[r2SCAN meta-GGA] Ni3Pu2Si (space group P63/mmc): formation energy from the elements = -0.5 eV per atom
[HSE06 hybrid DFT] AgHoBaS3 (space group C2/m): formation energy from the elements = -1.8 eV per atom